Simulation summary

We ran r2SCAN+U on GdAlTiO₅ (space group P1̄) and found that its shear modulus is 84 GPa and its modulus of elasticity is 217 GPa.